Calculated properties

With r²SCAN, we obtain for Al4C2SeSn (space group P-6m2, no. 187) a formation enthalpy of -0.15 eV atom⁻¹.

With r2SCAN+D3(BJ)-ATM, we obtain for Cs2Li4Ac2BiSb3 (space group Cm) (remark: doubtful: it includes the strain energy of another functional's geometry) a formation enthalpy of -0.95 eV atom⁻¹.

With r2SCAN+rVV10, we obtain for Bi3AsTe6 (space group R3m) a formation enthalpy of -0.18 eV atom⁻¹.

With OFR2, we obtain for Al3Ru3TaTi (space group Pmm2, no. 25) a formation enthalpy of -0.41 eV atom⁻¹.

With LDA, we obtain for In2NiYb (space group Cmcm, no. 63) (remark: doubtful: it includes the strain energy of another functional's geometry) a formation enthalpy of -0.52 eV atom⁻¹.

With PET-OMat-S (machine-learned potential), we obtain for AuGaZr (space group P63/mmc, no. 194) a formation enthalpy of -0.59 eV atom⁻¹.

With PET-MAD-S 1.6 (machine-learned potential), we obtain for In4N3P (space group Cm, no. 8) a formation enthalpy of -0.07 eV atom⁻¹.

Calculations on Cr2Cu5Ni (space group I4/mmm) with GGA-PBEsol yield a formation enthalpy of 0.25 eV atom⁻¹.

Calculations on NbCo2Ag (space group Fm-3m) with PET-OMat-S (machine-learned potential) yield a formation enthalpy of 0.16 eV atom⁻¹.

With GGA-PBEsol, we obtain for ZrAu6Al (space group P4/mmm) a formation enthalpy of -0.27 eV atom⁻¹.

With HSE06, we obtain for C4Cr2SiZr (space group P3m1, no. 156) (remark: doubtful: it includes the strain energy of another functional's geometry) a formation enthalpy of 0.40 eV atom⁻¹.

Calculations on AlBi3O (space group Pm-3m, no. 221) with HSE06 (remark: doubtful: it includes the strain energy of another functional's geometry) yield a formation enthalpy of 0.13 eV atom⁻¹.

Calculations on Fe3Sn2 (space group R-3m) with MS0 (remark: doubtful: it includes the strain energy of another functional's geometry) yield a formation enthalpy of -0.07 eV atom⁻¹.

With HSE06, we obtain for CaCu2GeSe4 (space group I-4, no. 82) a formation enthalpy of -0.72 eV atom⁻¹.

With r²SCAN, we obtain for Co7Fe2Mn5 (space group P4/mmm, no. 123) a formation enthalpy of -0.19 eV atom⁻¹.

With HSE06, we obtain for Sr2WTiO6 (space group C2/m) a formation enthalpy of -2.81 eV atom⁻¹.

With BLYP, we obtain for Sn3Hg3Se5Te (space group P4mm) (remark: doubtful: it includes the strain energy of another functional's geometry) a formation enthalpy of -0.34 eV atom⁻¹.

Calculations on As3Mn4 (space group C2/m, no. 12) with r²SCAN (remark: not the ground state; doubtful) yield a formation enthalpy of -0.39 eV atom⁻¹.

Calculations on SnPt4S7Se3 (space group P3m1) with LDA (remark: doubtful: it includes the strain energy of another functional's geometry) yield a formation enthalpy of -0.47 eV atom⁻¹.

Calculations on Al2As4Ga5Sb3 (space group R3m, no. 160) with GGA-PBEsol yield a formation enthalpy of -0.21 eV atom⁻¹.

With r²SCAN, we obtain for Pb5S2SeTe2 (space group I4mm) a formation enthalpy of -0.56 eV atom⁻¹.

Calculations on Al2NP (space group R3m) with HSE06 yield a formation enthalpy of -0.76 eV atom⁻¹.

With HSE06, we obtain for NbW5 (space group P4/mmm, no. 123) (remark: doubtful: it includes the strain energy of another functional's geometry) a formation enthalpy of -0.04 eV atom⁻¹.

With r²SCAN, we obtain for BaGeNa2SSe3 (space group P1, no. 1) a formation enthalpy of -1.33 eV atom⁻¹.

With GGA-PBEsol, we obtain for CsTl2NbTe4 (space group I-42m) a formation enthalpy of -0.42 eV atom⁻¹.

With AM05, we obtain for PbAg2SnS4 (space group I222) (remark: doubtful: it relaxed to a cell whose proportions differ from the given one's by over 8%) a formation enthalpy of -0.27 eV atom⁻¹.

Calculations on Mg3HfTi2Cu6 (space group Cmmm) with HSE06 (remark: doubtful: it includes the strain energy of another functional's geometry) yield a formation enthalpy of -0.07 eV atom⁻¹.

Calculations on Ag2Yb (space group Fd-3m, no. 227) with r2SCAN-L yield a formation enthalpy of -0.33 eV atom⁻¹.

With GGA-PBEsol, we obtain for Hf2Mg2O8Sn (space group C2/m, no. 12) a formation enthalpy of -2.84 eV atom⁻¹.

With PET-OMat-S (machine-learned potential), we obtain for AgCo3Pt2Sb6 (space group R-3, no. 148) a formation enthalpy of -0.20 eV atom⁻¹.

With SevenNet-0 (machine-learned potential), we obtain for Mn2IrRu2PtAl2 (space group P-4m2) a formation enthalpy of -0.58 eV atom⁻¹.

Calculations on AlCo3Mo2 (space group Cmmm, no. 65) with MACE-MPA-0 (machine-learned potential) yield a formation enthalpy of -0.09 eV atom⁻¹.